Calculated properties

Q: What does RPBE//rev-vdW-DF2 give for ScCp3 adsorbed on Al/Sc-terminated Al3Sc(111) (remark: the same calculation in rev-vdW-DF2 missed its lab check)?
A: The Ead (negative = bound) is -0.22 eV and the E_form (ref. Sc(s), CH4(g), H2(g)) is 16.85 eV.

Q: What does rev-vdW-DF2 give for O3 on EtCp-precovered Rh(111) (1.9 EtCp/nm²) (1.57 nm² cell) (remark: includes a transfer of charge that depends on the cell, and is probably overstated; an adsorbed state may be short-lived; only a state on top of the layer, and a chemisorbed one may have been missed; it may split as it lands)?
A: The q_Bader(ads) is -0.50 e, the work function change upon adsorption, ΔΦ is 1.01 eV and the top harmonic vibrational frequency of the adsorbed species is 1024 cm-1.